Simulation summary

According to GGA-PBEsol, Ni$_3$Co$_2$Fe$_3$Mo$_2$ [No. 7] (2/2 superlattice) has an avg. distance from Fe to its 14 NNs of 2.667 Å and an avg. distance from Ni to its 14 NNs of 2.663 Å.